Calculated properties

a Si vacancy with added H near the interface of SiO2 on the polar faces of 4H-SiC, 0.7 Å into the 4H-SiC from interface 1, the Si face, (0001), of 4H-SiC against SiO2; HSE (remark: one site in one model; the defect moves or rebonds away from this site; includes a wider rearrangement of the stack; not checked against measurements); reaction energy of defect passivation against molecular H2, with the Fermi level half the band gap above the 4H-SiC valence band edge (positive if endothermic, negative if exothermic) -0.48 eV
C substituting for O, with H added, near the a-HfO2/a-InGaZnO4 interface, 1.0 Å from interface 2 on the amorphous InGaZnO4 side; r²SCAN (remark: one site in one model; includes a wider rearrangement of the stack; the passivant doesn't stay bonded at the defect; an unsure charge correction; not checked against measurements); passivation energy with respect to molecular H2 for EF at midgap of amorphous InGaZnO4 (exothermic < 0) -1.04 eV